Simulation summary

1. tetragonal Mn₃Ir₃Pd₂ (space group P4mm): DFT (r2SCAN) ΔE vs. competing phases 51 meV/atom, total density of states (TDOS) at EF 0.63 per eV per atom
2. tetragonal Hf₂HS (space group P4/nmm): r2SCAN+rVV10 ΔE vs. competing phases 91 meV/atom, total density of states (TDOS) at EF 0.17 per eV per atom
3. Zr33PdAu11C30 (space group P3): DFT (r2SCAN) ΔE vs. competing phases 45 meV/atom, total density of states (TDOS) at EF 0.38 per eV per atom
4. triclinic Sr₄Ca₂Pb₂Mg₃NiW₄O₂₄ (space group P1̄): DFT (r2SCAN) (remark: with spin-orbit coupling) ΔE vs. competing phases 32 meV/atom
5. triclinic Zr₃O₃N₂ (space group P1̄): DFT (r2SCAN) ΔE vs. competing phases 41 meV/atom
6. Zr2Ta4InC4Bi (space group P3m1): DFT (r2SCAN) (remark: with spin-orbit coupling) ΔE vs. competing phases 82 meV/atom
7. TlPbY15Ni15O56 (space group C2/m): r2SCAN+U ΔE vs. competing phases 69 meV/atom
8. monoclinic ZnV₇O₁₇ (space group C2/m): r2SCAN+U ΔE vs. competing phases 19 meV/atom